Computed values

Task: estimate the HSE06+D3 result for tetragonal LuOI (P4/nmm).
Answer: magnetic moment 0.00 μB/atom